DFT results

Compound, Symmetry, System, Method, Remark, Result
SrHg3, P63/mmc, -, DFT (PBEsol), -, volume per atom 26.2 Å³/atom
uranium oxysulphide (UOS), P4/nmm, -, hybrid DFT (HSE06), doubtful: it includes the strain energy of another functional's geometry, E_f -2.96 eV per atom
FeTa2O6, C2/m, "neutral O vacancy (next to 1 Ta), 36-atom cell", DFT (r2SCAN), doubtful, net spin magnetisation per cell 14 μB; largest on-site spin moment 3.620 μB
vanadium aluminum carbide (V2AlC), R3m, -, PET-MAD-S 1.6 (machine-learned potential), without LO-TO splitting, highest phonon wavenumber at q = 0 (without LO–TO splitting) 699 1/cm
InGa4NAs4, Cm, -, PET-OMAD-S (machine-learned potential), -, shear modulus (VRH average) 39.22 GPa; Hill-averaged Young's modulus 99.49 GPa; Poisson's ratio (Hill) 0.268; Vickers hardness predicted by an empirical model 5.923 GPa; longitudinal sound speed in the polycrystalline material 4.683 km s⁻¹; aggregate shear-wave velocity V_S 2.635 km s⁻¹
Y3FeAg, P2_1/m, -, DFT (PBEsol), -, lowest zone-center optical phonon frequency (negative if imaginary) 39.76 1/cm
HgZnTe2, Pmn2_1, "Bi_Te defect (next to 3 Hg and 1 Zn), 1 in 16", DFT (r2SCAN), -, lattice parameter a 4.456 Å; cell length b 8.979 Å; cell parameter along the c axis 6.376 Å; average distance from the dopant site to its 4 nearest neighbors 2.763 Å; ΔV/V (per-atom volumes) 0.315 %
Pd14ZnAl, P4/mmm, "Ni_Pd defect (site 1 of 5), 1 in 28", DFT (r2SCAN), -, density of states within about 0.4 eV of the Fermi energy 1.126 states/eV per atom